First-principles data

The Mn_Al defect in B3 aluminum arsenide was studied in r2SCAN, where its Bader charge of the Mn atom (defect charge 0) equals 0.95 e and its Bader charge of the Mn atom (defect charge -1) equals 0.95 e.

A top Mn atom (originally bonded to 5 Cl) carrying 1 TMEDA (TMEDA = tetramethylethylenediamine) on (101̄4) MnCl₂ (1.58 nm^2 surface supercell) was studied in r2SCAN+rVV10, where its Bader charge of the Mn atom equals 1.43 e, its total Bader charge of the ligands equals 0.12 e, its outward displacement of the Mn atom equals 0.39 Å, its length of the Mn atom's shortest bond to the surface equals 2.45 Å and its number of the Mn atom's remaining bonds to the surface equals 5.